{"compound": "Ca2SnO4", "space_group": "No. 55", "system": "(100)-oriented surface, d_slab = 8.6 Å", "method": "r²SCAN", "conduction band minimum below the vacuum level [eV]": 3.74}